compound, space group, case, theory, remark, result
reaction AlCl₃* + CuI* → AlCl₃I* + Cu* on Al/Cu-terminated η2-CuAl(001) (axes b < c < a), -, -, harmonic transition-state theory on r2SCAN+rVV10//rev-vdW-DF2, "the same calculation in rev-vdW-DF2 missed its lab check on barriers; the barrier may be too low, as DFT didn't follow the whole path", log10 of the forward reaction rate per site in s⁻¹ at unit coverages and 200 °C -6.2; log10 of the forward reaction rate per site in s⁻¹ at unit coverages and 300 °C -3.0; log10 of the forward reaction rate per site in s⁻¹ at unit coverages and 400 °C -0.7; log10 of the reverse reaction rate per site in s⁻¹ at unit coverages and 300 °C 5.2
"Se-doped AlP (F-43m, 6.25% of P sites substituted, 1.5×10²¹ cm⁻³)", -, "neutral dopants in a periodic supercell, undoped r2SCAN lattice parameters, without SOC", LAK on r2SCAN geometries, not checked against measurements, Fermi level relative to the conduction band minimum in the rigid-band model of the undoped host with the same number of electrons 0.477 eV; DOS(EF) of the pristine host under equivalent rigid-band electron doping 5.8e+21 per eV per cm³
alpha-Al₂O₃, -, "Vac_O–Ca_Al, charge +2, spin 1/2, about C1 symmetry, nucleus: Al with 6 O at 1.83 to 1.97 Å, 1.89 Å from the atom with the most spin", DD-PBE0 on HSE06 geometries, -, ²⁷Al CQ -2.38 MHz; atomic spin population (Voronoi partitioning) -0.008 electrons
monoclinic HfO2, P21/c, "vacancy of O next to interstitial H, on the O site with 3 Hf neighbours at a mean 2.08 Å, net spin 0 μB at charge +1 and 1 μB at charge 0", r²SCAN, one charge is never the lowest (negative U); such energies were too low in their lab check, "vertical optical ionization energy, electron to the conduction band, initial charge state 0 1.01 eV"
Au, Fm3̄m, "free-standing 1.19 nm thick (111) film, 5-atomic-layer slab, ordered N adsorption on the top side at a coverage of 6.8 × 10¹⁴ atoms/cm², conduction along [12̄1] at 300 K", r²SCAN, not checked against measurements; the adsorbed layer is unstable against desorbing as molecules, G_ball/W (ΔEF = -0.2 eV) 10.0 G₀/nm; G_ball/W (ΔEF = -0.1 eV) 9.62 G₀/nm; G_ball/W (ΔEF = +0.1 eV) 8.32 G₀/nm; G_ball/W (ΔEF = +0.2 eV) 7.88 G₀/nm
Si(110):H (one H per top Si atom) after 0.8 nm⁻² of the H is displaced by I, -, in-plane supercell area: 1.25 nm2, r2SCAN+rVV10, this method missed its lab check on level shifts, HOMO level of the slab's upper half relative to vacuum -4.99 eV; local LUMO energy in the slab's upper half (vacuum level as zero) -3.76 eV
cuprite Cu₂O, -, Pdᵢ, G₀W₀@r2SCAN + r2SCAN relaxation energies, "a lower state may be missing; spin-orbit coupling matters here, and is left out; less sure for a partly filled d or f shell; not converged with the cell's size; not checked against measurements", acceptor ionization energy (0/-1) 1.20 eV
amorphous SiO₂ with 4.1×10¹⁴ OH/cm², -, "reaction O-H* + O-V(NMe2)3* → (O)2V(NMe2)2* + HNMe2 (later ligand exchange; following O-H* + V(NMe2)4 → O-V(NMe2)3* + HNMe2; the grafted V is bonded to one O of the surface), 1.45 nm² simulation cell", ωB97M-V//r2SCAN+rVV10, r2SCAN+rVV10 missed its lab check on barriers; a higher saddle may lie on the way; one patch of a glass that a learned potential made, "activation energy barrier (Ea) 0.62 eV; Ea,rev (from adsorbed products) 0.67 eV; overall energy barrier including desorption (largest rise from any state to a later one) 0.70 eV"
zinc-blende CSi, -, "B_Si–B_Si, 3C polytype, charge -1, spin 1/2, about Cs symmetry, nucleus: C with 1 B at 1.79 Å and 3 Si at 1.88 Å, 2.72 Å from the atom with the most spin", PBEsol on HSE06 geometries, -, A_iso(¹³C) 40.8 MHz; axial component b of the carbon-13 hyperfine tensor (A∥ = a + 2b) 7.21 MHz; atomic spin population (Voronoi partitioning) 0.073 electrons
polar orthorhombic (Pca21) ZrO2 with Ca on 6.25% of the cation sites and compensating vacancies on 3.12% of the O sites, -, "clamped to the polar phase's (001) plane at -2% biaxial strain, in its own lowest orientation, one quasi-random Zr30Ca2O62 cell", GGA-PBEsol, not checked against measurements; the monoclinic phase is strongly distorted, E_rel (reference: monoclinic film) -5.8 meV per formula unit
bare Ir(111), -, "surface Ir atom (bonded to 9 Ir, and to Ti of the adsorbate; 0.1 Å above the adsorbate-free surface's top heavy atom) beside intact adsorbed TiBr4, coverage 0.98 per nm²", r2SCAN ΔSCF on r2SCAN+rVV10 geometries, "its lab check passed, but had no case like this", "EB(Ir 4f7/2) (EF = 0, calibrated to one experimental line) 60.50 eV; Ir 4f7/2 CLS relative to the substrate component -0.31 eV; Ir 4f7/2 CLS in the initial-state approximation, relative to the substrate peak -0.53 eV; ΔBE_final(Ir 4f7/2) vs. substrate peak 0.22 eV"
CHCHCCHCHC* → CHCHCCH* + CHC* on Rh(100), -, -, rev-vdW-DF2, this method missed its lab check, activation energy from the adsorbed reactant 1.04 eV
H interstitial in an amorphous Ga-Zn mixed oxide (Ga:Zn = 2:1 by moles of metal), -, "168-atom supercell, sample 1", r2SCAN + transition-state theory, "a learned potential made the glass; the activation energy is too high, to judge by measurements", "log₁₀(D₀ / cm² s⁻¹) for charge state +1, 100–400 °C -1.6"
clean Al-adatom AlN(0001̄)-(2×2) surface, -, "reaction GaH(g) → GaH* (adsorption of a growth species), 1.00 nm² simulation cell", r2SCAN+rVV10, not checked against measurements; a bond of the slab itself opens, energy of adsorption (negative when energetically favourable) -2.43 eV
TiN(100) (clean surface), -, "C atom (in C3H8N; bonded to 3 H and N) of the adsorbed product of the step Hf(NEtMe)4 → Hf(NEtMe)3* + NEtMe*, surface coverage 0.86 nm⁻²", PBEsol ΔSCF on r2SCAN+rVV10 geometries, not checked against measurements; the product may have lower forms; the hole is probably overscreened in this small cell, "core-level C 1s binding-energy shift (relative to C bonded to 3 H and N in gaseous Hf(NEtMe)4, a mean over 4 such atoms, after adding the adsorbate-free surface's work function) -1.78 eV"
a single Ti adatom at a B step (with a triangular microfacet) of Ti(0001), -, -, RPBE, functionals disagree on its spin, "adsorption energy difference between the foot of the step and the terrace (step minus terrace, negative if the step is favored) -0.727 eV"